DFT results

Task: estimate the r²SCAN result for Sc<sub>2</sub>InN<sub>3</sub> (P-3m1, no. 164) (uniaxial strain ε = -0.5% along [0001]).
Answer: lowest zone-center optical phonon frequency (negative if imaginary) 126.2 cm⁻¹, average lattice thermal conductivity at room temperature 14.48 W/(m·K), phonon thermal conductivity perpendicular to the c-axis at room temperature 16.03 W/(m·K), c-axis κ<sub>lat</sub> at room temperature 11.39 W/(m·K) and orientation-averaged phonon thermal conductivity at room temperature for isotopically pure material 14.50 W/(m·K)

Task: estimate the mTASK result for Al<sub>6</sub>PAs<sub>4</sub>Sb (P3m1, no. 156) (at the lattice parameters of Ga<sub>6</sub>PAs<sub>4</sub>Sb).
Answer: theoretical band-gap energy 1.72 eV